DFT results

trigonal copper iodide (CuI) (P3m1), 2D form, N = 3 layers
functional: PBE+D3(BJ)
ionization energy: 4.73 eV
lab value: CuI (F-43m): ionisation energy 6 eV (photoemission threshold)

monoclinic SnGe2SiO8 (P2), neutral Ge vacancy (site 2 of 2), 24-site supercell
functional: GGA-PBEsol
net spin moment of the cell: 4.001 μB
largest spin moment on one atom: 0.456 μB

Fe4CoPt2Ni (Amm2), Ga substituting for Pt (site 1 of 2), 12.5% Ga
functional: GGA-PBEsol
density of states within about 0.4 eV of the Fermi level: 1.058 states/eV per atom
spin polarisation near the Fermi level: -29.59 %
net spin moment of the cell: 51.41 μB
largest spin moment on one atom: 2.626 μB

tetragonal Sr2HfTiO6 (I4/m), neutral Ti-on-Sr antisite, 30-site supercell
functional: AM05
remark: doubtful: the moment doesn't fit the electron count, so bands are partly filled on this k-mesh
net spin moment of the cell: 1.875 μB
largest spin moment on one atom: 0.950 μB